Calculated properties

compound, method, remark, log₁₀[k∞(100 °C)/(cm³ molec⁻¹ s⁻¹)], log₁₀[k∞(200 °C)/(cm³ molec⁻¹ s⁻¹)], log₁₀[k∞(300 °C)/(cm³ molec⁻¹ s⁻¹)], log₁₀[k∞(400 °C)/(cm³ molec⁻¹ s⁻¹)]
protonolysis reaction SiH₂Cl₂(g) + N₂H₄(g) → SiHCl₂NHNH₂(g) + H₂(g), transition-state theory with Eckart tunneling on r2SCAN-D4//ωB97X-D3(BJ), the same calculation in ωB97M-V missed its lab check on rates, -28.9, -25.9, -23.9, -22.4
gas-phase silylation reaction CuI + SiH₄ → Cu(SiH₃) + HI, transition-state theory with Eckart tunneling on PBE0-D3(BJ)//ωB97X-D3(BJ), not checked against measurements, -22.8, -19.8, -18.0, -16.8